Calculated properties

When CaCr4C4 (space group I4/m, #87) is calculated with r²SCAN, the ρλ product along the least favorable axis is 29.6 ×10⁻¹⁶ Ω m² and the transport spin polarization is -8 %. When Dy2CuB8O16 (space group P21/c, #14) is calculated with r2SCAN+U, the NN B–O separation is 1.34 Å, the NN Cu–O separation is 1.96 Å and the NN Dy–O separation is 2.28 Å.